Calculated properties

MnFe$_6$Co in P4/mmm
functional: PET-OMat-S (machine-learned potential)
elastic constant C44: 106.9 GPa
Poisson's ratio (Hill average): 0.280
longitudinal speed of sound in a polycrystal: 5.798 km/s
transverse speed of sound in a polycrystal: 3.207 km/s
elastic Debye temperature: 473.8 K

Ta$_2$MoCo$_9$ in R3m
functional: EAM (force field)
elastic constant C44: 52.96 GPa

Ba$_2$SrZr$_3$O$_9$ in P4/mmm
functional: SevenNet-l3i5 (machine-learned potential)
elastic constant C44: 72.60 GPa
Poisson's ratio (Hill average): 0.258
longitudinal speed of sound in a polycrystal: 6.835 km/s
transverse speed of sound in a polycrystal: 3.902 km/s
elastic Debye temperature: 521.1 K

AuInSn2 in P-3m1
functional: PET-MAD-S 1.6 (machine-learned potential)
elastic constant C44: 13.37 GPa
Poisson's ratio (Hill average): 0.358
longitudinal speed of sound in a polycrystal: 2.708 km/s
transverse speed of sound in a polycrystal: 1.274 km/s
elastic Debye temperature: 143.5 K

Au$_2$NiSn$_3$ in R-3c
functional: SevenNet-0 (machine-learned potential)
elastic constant C44: 12.42 GPa

ordered Cd$_{0.5}$Hg$_{0.5}$Se in P-4m2
functional: GGA-PBE
elastic constant C44: 21.12 GPa
Poisson's ratio (Hill average): 0.353
longitudinal speed of sound in a polycrystal: 3.124 km/s
transverse speed of sound in a polycrystal: 1.488 km/s
elastic Debye temperature: 160.0 K

In$_3$Sc$_2$AlN$_6$ in P31m
functional: PET-OMat-S (machine-learned potential)
elastic constant C44: 55.25 GPa
Poisson's ratio (Hill average): 0.316
longitudinal speed of sound in a polycrystal: 6.402 km/s
transverse speed of sound in a polycrystal: 3.320 km/s
elastic Debye temperature: 453.2 K

ZrTa6C7 in R-3m
functional: PET-OMat-S (machine-learned potential)
elastic constant C44: 215.2 GPa